Computed values

BaAuSb (P63/mmc) by r2SCAN+rVV10 (remark: metallic, and in good metals electrons carry most of the heat) → Pugh's ductility index (B/G) 1.68, longitudinal sound velocity 3.39 km/s, transverse elastic wave velocity v$_{t}$ 1.96 km/s, average sound velocity 2.17 km/s, Debye temperature θ$_{D}$ 207 K, glass limit of κ$_{lat}$ 0.41 W/mK
LiTl$_{2}$PaS$_{4}$ (P2/m) by r2SCAN+rVV10 → Pugh's ductility index (B/G) 1.92, longitudinal sound velocity 3.34 km/s, transverse elastic wave velocity v$_{t}$ 1.85 km/s, average sound velocity 2.06 km/s, Debye temperature θ$_{D}$ 211 K, glass limit of κ$_{lat}$ 0.46 W/mK
Cu$_{3}$InTe$_{4}$ (P$\bar{4}$m2) by r2SCAN+rVV10 (remark: metallic, and in good metals electrons carry most of the heat) → Pugh's ductility index (B/G) 4.01, longitudinal sound velocity 3.52 km/s, transverse elastic wave velocity v$_{t}$ 1.52 km/s, average sound velocity 1.72 km/s, Debye temperature θ$_{D}$ 170 K, glass limit of κ$_{lat}$ 0.40 W/mK
AgTe$_{3}$ (Im$\bar{3}$m) by r2SCAN+rVV10 (remark: metallic, and in good metals electrons carry most of the heat) → Pugh's ductility index (B/G) 2.54, longitudinal sound velocity 3.54 km/s, transverse elastic wave velocity v$_{t}$ 1.80 km/s, average sound velocity 2.02 km/s, Debye temperature θ$_{D}$ 198 K, glass limit of κ$_{lat}$ 0.43 W/mK